DFT results

DFT (r2SCAN) run on monoclinic hafnium dioxide, V_O–In_Hf complex, charge +1, on the O site with 3 Hf at 2.04 to 2.14 Å (remark: such values missed their lab check, which had only other elements; the frozen core may make Hf's shifts 10 to 20% too large) finished: initial-state chemical shift of the hafnium 4f binding energy for one atom 2.8 Å from the centre of the defect, referenced to the perfect lattice = 0.25 eV, initial-state chemical shift of the hafnium 4f binding energy for one atom 3.2 Å from the centre of the defect, referenced to the perfect lattice = 0.38 eV, initial-state chemical shift of the hafnium 4f binding energy for one atom 4.4 Å from the centre of the defect, referenced to the perfect lattice = 0.02 eV, initial-state chemical shift of the hafnium 4f binding energy for one atom 5.2 Å from the centre of the defect, referenced to the perfect lattice = 0.44 eV